Simulation summary

formula & space group & system & functional & remark & result & experimental value \\
\hline
zinc indium selenide & Fd-3m, #227 & - & DFT-PBE & doubtful: it includes the strain energy of another functional's geometry & heat of formation -0.53 eV/atom & - \\
PbBi & Pm-3m, #221 & - & PET-MAD-S 1.6 (machine-learned potential) & - & atomic volume 31.6 Å3/atom & - \\
HfTi2Mo3N6 & P3m1, #156 & - & DFT-PBE & - & heat of formation -0.88 eV/atom & - \\
Mn2Cu3 & C2/m & +2% biaxial strain in the (001) plane & DFT-PBEsol & - & net magnetization 1.31 μ_B/atom & - \\
Li2InCl5 & I4/m, #87 & - & SevenNet-l3i5 (machine-learned potential) & - & bulk elastic modulus 20 GPa & - \\
trigonal GST & - & +2% [11-20] uniaxial strain & rev-vdW-DF2 & - & energy difference ΔE with respect to the unstrained lattice 2.230 meV/atom; uniaxial stress (+ tensile, − compressive) 1.188 GPa & - \\
Ni2Ge & P63/mmc & - & DFT-r2SCAN & - & heat of formation -0.25 eV/atom & Ni2Ge (Pnma): formation enthalpy -111 kJ/mol, or -0.383 eV/atom \\
double perovskite Ba2ScTaO6 & Fm-3m & P4/mmm order with 100% unlike pairs & HSEsol & doubtful: it includes the strain energy of another functional's geometry & total-energy difference E − E(ordered Pmm2) -65.30 meV/atom & - \\